First-principles data

[DFT-LDA] LiWO3 (lithium tungsten oxide) in R-3c: volume = 10 Å³ per atom